Computed values

Pb$_{4}$MgSe$_{5}$ (space group R-3m) was studied in DFT-r2SCAN, where its directional harmonic mean hole mass ⟨1/m$_{h}$*⟩⁻¹ equals 0.163 mₑ.
TlYbSe2 (space group P63/mmc) was studied in DFT-PBEsol (remark: 4f levels left out), where its directional harmonic mean hole mass ⟨1/m$_{h}$*⟩⁻¹ equals 0.235 mₑ, its Voigt–Reuss–Hill shear modulus equals 25.79 GPa, its E$_{Hill}$ equals 65.31 GPa, its elastic tensor component C$_{11}$ equals 76.91 GPa and its elastic tensor component C$_{12}$ equals 27.75 GPa.